Simulation summary

Crystal; Space group; Theory; Remark; Top optical phonon [cm⁻¹]
ZnRhF5; C2/c; r2SCAN; without LO-TO splitting; 621
Ag2SnSe2S; Cmc2_1; r2SCAN+rVV10; without LO-TO splitting; 304